Simulation summary

When CuV<sub>2</sub>O<sub>6</sub> (copper(II) metavanadate) (space group P2<sub>1</sub>/c, no. 14) (ion: O, by: vacancy, directions: 1) is calculated with r²SCAN (on a learned potential's structures, which DFT didn't relax again where its forces were small, with any size correction from that potential's own relaxations) (remark: here with no correction for the supercell's size), the migration barrier for O by vacancies along the easiest path is 0.07 eV.
We ran r²SCAN (on a learned potential's structures, which DFT didn't relax again where its forces were small, with any size correction from that potential's own relaxations) on IrCaBa<sub>2</sub>O<sub>6</sub> (space group Fm-3m, no. 225) and found that its migration barrier for O by vacancies along the easiest path is 1.69 eV.
We ran r²SCAN+U (on a learned potential's structures, which DFT didn't relax again where its forces were small, with any size correction from that potential's own relaxations) on majindeite (Mo<sub>3</sub>Mg<sub>2</sub>O<sub>8</sub>) (ion: O, by: vacancy, directions: 1) (remark: here with no correction for the supercell's size) and found that its migration barrier for O by vacancies along the easiest path is 1.42 eV.
We ran r²SCAN (on a learned potential's structures, which DFT didn't relax again where its forces were small, with any size correction from that potential's own relaxations) on Mg<sub>3</sub>TeO<sub>6</sub> (magnesium orthotellurate) (space group R-3, no. 148) and found that its migration barrier for O by vacancies along the easiest path is 1.75 eV.
We ran r²SCAN+D4 (on a learned potential's structures, which DFT didn't relax again where its forces were small, with any size correction from that potential's own relaxations) on SbTeO<sub>3</sub>Cl (space group Pnma, no. 62) (remark: here with no correction for the supercell's size) and found that its migration barrier for O by vacancies along the easiest path is 0.66 eV.
When ordered inverse spinel dimagnesium titanate (ion: O, by: vacancy, directions: 1) is calculated with r²SCAN+U (on a learned potential's structures, which DFT didn't relax again where its forces were small, with any size correction from that potential's own relaxations) (remark: here with no correction for the supercell's size), the migration barrier for O by vacancies along the easiest path is 0.76 eV.
When SnTiO<sub>4</sub> (space group Pmma, no. 51) (ion: O, by: vacancy, directions: 1) is calculated with r²SCAN+U (on a learned potential's structures, which DFT didn't relax again where its forces were small, with any size correction from that potential's own relaxations), the migration barrier for O by vacancies along the easiest path is 0.05 eV.
When BiO<sub>2</sub> (bismuth tetroxide) (space group Pna2<sub>1</sub>, no. 33) (ion: O, by: vacancy, directions: 1) is calculated with r²SCAN+rVV10 (on a learned potential's structures, which DFT didn't relax again where its forces were small, with any size correction from that potential's own relaxations) (remark: here with no correction for the supercell's size), the migration barrier for O by vacancies along the easiest path is 0.63 eV.
We ran r²SCAN+U (on a learned potential's structures, which DFT didn't relax again where its forces were small, with any size correction from that potential's own relaxations) on Li4MoO5 (space group C2/c) (ion: O, by: vacancy, directions: 1) and found that its migration barrier for O by vacancies along the easiest path is 1.47 eV.
When NaAg2SbO4 (space group P4122) (ion: O, by: vacancy, directions: 1) is calculated with r²SCAN (on a learned potential's structures, which DFT didn't relax again where its forces were small, with any size correction from that potential's own relaxations) (remark: here with no correction for the supercell's size), the migration barrier for O by vacancies along the easiest path is 0.87 eV.
When VTiO<sub>3</sub> (space group R-3, no. 148) (ion: O, by: vacancy, directions: 1) is calculated with r²SCAN+U (on a learned potential's structures, which DFT didn't relax again where its forces were small, with any size correction from that potential's own relaxations) (remark: here with no correction for the supercell's size), the migration barrier for O by vacancies along the easiest path is 1.25 eV.
When LiNbO3-type MgTiO3 (space group R3c) (ion: O, by: vacancy, directions: 1) is calculated with r²SCAN+U (on a learned potential's structures, which DFT didn't relax again where its forces were small, with any size correction from that potential's own relaxations), the migration barrier for O by vacancies along the easiest path is 0.94 eV.